Simulation summary

| Compound | Space group | Theory | Remark | Calculated band gap of the surface at the semilocal level [eV] |
|---|---|---|---|---|
| Au₂Al₂Te₃Se | #5 | a search for surface states (r2SCAN+rVV10) | may differ on a face or cut of like energy; the crystal distorts in a learned potential | 0.69 |
| zircon-type YAsO₄ | #141 | a search for surface states (r2SCAN) | - | 4.49 |
| scheelite-type PbWO₄ | - | a search for surface states (r2SCAN) | may differ on a face or cut of like energy | 3.66 |
| La₂Zr₂O₇ | #227 | a search for surface states (r2SCAN) | a learned potential puts a cut that couldn't be used 0.40 J/m² lower | 2.40 |
| T2-MgAl₂C₂ | #164 | a search for surface states (r2SCAN) | - | 2.08 |